DFT results

Q: What does r2SCAN meta-GGA give for diffusion of interstitial Ag in Ta (P4_2/mnm)?
A: The Bader charge of Ag in the lowest-energy configuration is -1.14 e, the magnetic moment of the silver atom in the minimum-energy configuration is 0 Bohr magnetons, the relaxation volume in the lowest-energy state is 22.3 Å3 and the closest Ag-Ta contact in the lowest-energy structure is 2.43 Å.

Q: What does r2SCAN meta-GGA give for Ag migration by the vacancy mechanism in Ni3Si (Pm-3m) (on Ni's site, paired with a vacancy of Ni)?
A: The Bader charge of Ag in the lowest-energy configuration is -0.23 e, the magnetic moment of the silver atom in the minimum-energy configuration is 0 Bohr magnetons, the relaxation volume in the lowest-energy state is 3.9 Å3, the closest Ag-Ni contact in the lowest-energy structure is 2.48 Å and the closest Ag-Si contact in the lowest-energy structure is 2.49 Å.